V_O with 2 N substituting for 2 adjacent O, near the amorphous SiO2/amorphous InGaZnO4 interface, 1.3 Å into the amorphous InGaZnO4 from interface 1 by HSE06 (remark: one site in one model; the defect moves or rebonds away from this site; this method missed its lab check) -> isotropic N-14 hyperfine coupling of the atom with the most spin (charge state +3) 40.4 MHz